1. ZrAgSn2 [P4/nmm]: r2SCAN meta-GGA Fermi-level density of states g(EF) in the presence of SOC 0.48 per eV per atom